Simulation summary

HSE06 gives the (100) Ta2ZrN surface (P4/nmm) (4.9 Å film) an electronic density of states near the Fermi level (within about 0.2 eV) of 0.493 states/eV per atom.